Calculated properties

1. HfNbC2 (space group R-3m, rhombohedral), under biaxial strain of +3% in the (11-20) plane: HSEsol (remark: doubtful: the average over energy may be far from the value at the Fermi level itself, and can even change the other way) N(E) within ~0.2 eV of E_F 0.286 states/eV per atom
2. Nb4CN3 (space group Pmm2): HSE06 N(E) within ~0.2 eV of E_F 0.349 states/eV per atom
3. NbCo3Al2 (space group P4/mmm, tetragonal): r²SCAN N(E) within ~0.2 eV of E_F 0.455 states/eV per atom
4. Mn2FeGa (space group F-43m), -3% biaxial strain in the (001) plane, other dimensions held: r²SCAN N(E) within ~0.2 eV of E_F 0.600 states/eV per atom, average Fermi velocity 2.170 10⁵ m/s, spin polarisation near the Fermi level 51.83 %, largest atomic spin magnetic moment 3.186 Bohr magnetons, ΔE vs. the undeformed cell 24.57 meV/atom, mean in-plane normal stress in the tension-positive convention -11.52 GPa
5. LaIr (space group Cmcm): GGA-PBEsol N(E) within ~0.2 eV of E_F 0.305 states/eV per atom, average Fermi velocity 3.112 10⁵ m/s, free-carrier plasma energy averaged over all directions 2.280 eV, orientation-averaged ρλ product 49.79 10⁻¹⁶ Ω m²
6. Ca2Rh (space group I4/mmm, tetragonal): TM N(E) within ~0.2 eV of E_F 0.542 states/eV per atom, average Fermi velocity 5.790 10⁵ m/s
7. GeB (space group Iba2, orthorhombic), at the lattice parameters of GeC: optB88-vdW N(E) within ~0.2 eV of E_F 0.301 states/eV per atom
8. Au4CuGaAs (space group P4/mmm): r2SCAN+SOC N(E) within ~0.2 eV of E_F 0.337 states/eV per atom
9. ZrMoN (space group P4/nmm): HSE06 N(E) within ~0.2 eV of E_F 0.312 states/eV per atom, Hill-averaged shear modulus G_H 155.0 GPa, E_VRH 390.1 GPa, stiffness matrix element C11 509.5 GPa, stiffness matrix element C12 145.3 GPa, stiffness matrix element C13 162.3 GPa
10. β-W, +1.5% equibiaxial strain in (001), other strain components zero: HSE06 N(E) within ~0.2 eV of E_F 0.262 states/eV per atom, ΔE vs. the undeformed cell 17.42 meV/atom, mean in-plane normal stress in the tension-positive convention 11.26 GPa
11. L12 PtAu3: r²SCAN N(E) within ~0.2 eV of E_F 0.450 states/eV per atom, average Fermi velocity 7.184 10⁵ m/s, free-carrier plasma energy averaged over all directions 7.097 eV, orientation-averaged ρλ product 9.700 10⁻¹⁶ Ω m²
12. Ti2CuIn (space group P4/mmm, tetragonal), at the lattice parameters of Ti2PdIn: r²SCAN N(E) within ~0.2 eV of E_F 0.592 states/eV per atom, average Fermi velocity 4.229 10⁵ m/s, spin polarisation near the Fermi level 24.44 %
13. Ti2V3Ni (space group R-3m, rhombohedral): GGA-PBEsol N(E) within ~0.2 eV of E_F 0.935 states/eV per atom
14. Ta2V3Ni (space group R-3m, rhombohedral): r²SCAN N(E) within ~0.2 eV of E_F 1.088 states/eV per atom
15. BaMg (space group Fd-3m, cubic): LDA N(E) within ~0.2 eV of E_F 0.299 states/eV per atom
16. NaPVO4 (space group I-4, tetragonal), at the lattice parameters of NaBVO4: LDA N(E) within ~0.2 eV of E_F 0.564 states/eV per atom, spin polarisation near the Fermi level 100 %, largest atomic spin magnetic moment 2.490 Bohr magnetons